[DFT-PBEsol] Be2 Hg1 Se2 Te2 Zn1 (Cm, No. 8): mixing enthalpy with respect to P3m1 Be2HgZnTe4 and P3m1 Be2HgZnSe4 = 19.66 meV atom⁻¹